First-principles data

With r²SCAN+D3(BJ), we obtain for a neutral Zn-on-Be antisite (site 1 of 2) in Be2Cd2Zn3S7 (Cm) (42-atom cell, from the pure elements) a defect formation energy of 0.29 eV.
With DFT (LDA), we obtain for Pt substituting for Rh (next to 10 Ir and 2 Rh) in Ir5Rh3 (Cmmm) (1 in 12) an electronic DOS in a window of about ±0.4 eV centered on the Fermi energy of 1.113 states/eV per atom.
Calculations on Li substituting for Cu (site 1 of 3) in Ca4Cu3Al (Pmm2) (1 in 12) with DFT-PBEsol yield an electronic DOS in a window of about ±0.4 eV centered on the Fermi energy of 0.679 states/eV per atom.
With DFT-PBEsol, we obtain for a neutral Cu-site vacancy in CsLiCu2Br4 (I222, no. 23) (supercell of 32 atoms) a max. atomic spin moment ms of 0.345 μB.
Calculations on an atomically thin sheet of HfTi2Te6 (P-31m, no. 162) (layer count 2) with r²SCAN+SOC yield an E_vac − EF of 4.90 eV.
Calculations on the (100) surface of Mg2CdZnO4 (I-42m) (4.7 Å film) with DFT (r2SCAN) yield a calculated band gap of 0.33 eV.
Calculations on the (11-20) face of La2PTe (R3m, no. 160) (12.7 Å thin film) with DFT-PBEsol yield an E_vac − EF of 2.82 eV.
With DFT-PBEsol, we obtain for the (001) face of WHg2TlF6 (Immm, no. 71) (9.7 Å thin film) a surface energy per unit area of 0.05 J/m^2.
Measurements on undoped Al2Te3 (phase not stated) find a band gap of 2.4 eV. Calculations on a neutral Te-site vacancy (2-fold site) in Al2Te3 (I4_1md, no. 109) (supercell of 40 atoms) with SCAN0 yield a calculated largest Eg near the Fermi energy of 2.829 eV and a calculated energy gap between occupied and unoccupied states of 2.829 eV.
Calculations on the (100) surface of CoTi2Ge2 (P4/mbm) (6.1 Å film) with hybrid DFT (HSE06) (remark: doubtful: it includes the strain energy of another functional's geometry) yield a surface energy per unit area of 1.84 J/m^2.
Calculations on the (11-20) face of CsLaSTe (R3m, no. 160) (6.7 Å thin film) with optB88-vdW yield a calculated smallest direct gap of 1.367 eV.
With DFT-PBEsol, we obtain for the (010) face of Pd3NiZn2 (Cmmm, no. 65) (19.0 Å thin film) an average nearest-neighbor distance ⟨dNN⟩ of 2.553 Å, a vertical distance between the film's topmost and bottommost nuclei of 17.12 Å and a smallest interatomic separation of 2.536 Å.
Calculations on Pd substituting for Si in Cr3Si (Pm-3n) (1 in 8) with DFT (r2SCAN) yield an electronic DOS in a window of about ±0.4 eV centered on the Fermi energy of 0.676 states/eV per atom.
Calculations on an atomically thin sheet of ZrSHBr (R3m, no. 160) (1L) with vdW-DF3-opt1 (remark: doubtful: it includes the strain energy of another functional's geometry) yield a formation energy from the elements of -1.39 eV per atom.
With N12, we obtain for the (110) face of Cu4As (I4/m, no. 87) (8.2 Å thin film) a surface energy per unit area of 0.42 J/m^2.
With sX-LDA, we obtain for the (010) face of IrPTe (Pmn2_1, no. 31) (4.9 Å thin film) a calculated band gap of 0.00 eV.
With DFT (r2SCAN), we obtain for the (100) face of MoPt2 (Immm, no. 71) (9.6 Å thin film) a surface energy per unit area of 2.43 J/m^2.
With PBEsol+DMFT, we obtain for Ti2Ta (P6/mmm, no. 191) a highest long-lived on-site d-electron moment in the paramagnetic (PM) phase of 0.186 μB, an instantaneous d-shell moment (maximum over sites) of 1.660 μB and a quasiparticle mass renormalization of 1.154.
With r²SCAN+D3(BJ), we obtain for a neutral Zn-on-Cd antisite in CdZn2SSe2 (I-4m2) (30-atom cell, from the pure elements) (remark: doubtful: it includes the strain energy of another functional's geometry) a defect formation energy of -0.14 eV.
With DFT (r2SCAN), we obtain for Nb substituting for Zr (13-fold site) in Zr3Ge (I-4) (4.17% Nb) a length of lattice vector a of 11.10 Å, a lattice constant c of 5.457 Å, an average bond length at the dopant site (13 nearest neighbors) of 3.138 Å and a relative change in volume per atom of -0.768 %.
With DFT-PBEsol, we obtain for Au3Ag2Sn2 (C2/m, no. 12) a lowest optical phonon frequency at Γ (imaginary shown as negative) of 38.35 cm⁻¹.
Calculations on the (010) face of Ni3Sb2As2 (P2_1/c, no. 14) (6.4 Å thin film) with BEEF-vdW yield an electronic DOS in a window of about ±0.2 eV centered on the Fermi energy of 0.976 states/eV per atom.
With DFT (r2SCAN), we obtain for a neutral Zr-on-Ta antisite in ScZrTaO6 (P42nm) (36-atom cell, from the pure elements) a defect formation energy of 1.38 eV.
With TPSS, we obtain for a neutral Li interstitial in Li3As (P63/mmc) (24-atom cell, As-rich) a defect formation energy of 1.80 eV.
With DFT (r2SCAN), we obtain for a Cd-for-Ga substitution in Sc3GaCN (P-3m1, no. 164) (1/6 substitution) a substitutional energy of 0.52 eV.
Calculations on a Hf-for-Ta substitution (next to 7 Al, 5 Cu, 1 Ta and 3 W) in Ta3WCu4Al4 (Cm, no. 8) (1/9 substitution) with hybrid DFT (HSE06) yield a substitutional energy of -0.09 eV.
Calculations on a neutral Pb-on-Sr antisite in SrPb2O2Cl2 (C2/m) (28-atom cell, from the pure elements) with r²SCAN+rVV10 yield a defect formation energy of 4.28 eV.
Calculations on the (101) face of Ta2Al (I4/mcm, no. 140) (5.9 Å thin film) with r²SCAN+SOC yield an electronic DOS in a window of about ±0.2 eV centered on the Fermi energy of 0.797 states/eV per atom.
With DFT-PBEsol, we obtain for the (11-20) surface of Zr2C (R-3m) (6.6 Å film) an E_vac − EF of 3.09 eV.
With hybrid DFT (HSE06), we obtain for the (11-20) face of LaNiO6I (P312, no. 149) (5.2 Å thin film) an average nearest-neighbor distance ⟨dNN⟩ of 1.891 Å, a vertical distance between the film's topmost and bottommost nuclei of 4.215 Å and a smallest interatomic separation of 1.787 Å.
With DFT (r2SCAN), we obtain for an Ag-for-Cu substitution in Cu2CdGeSe2Te2 (Fmm2, no. 42) (with 25% silver) an electronic DOS in a window of about ±0.4 eV centered on the Fermi energy of 0.110 states/eV per atom.
With hybrid DFT (HSE06), we obtain for Au3In3Sb (R-3, no. 148) (remark: doubtful: it includes the strain energy of another functional's geometry) a formation energy from the elements of -0.09 eV per atom.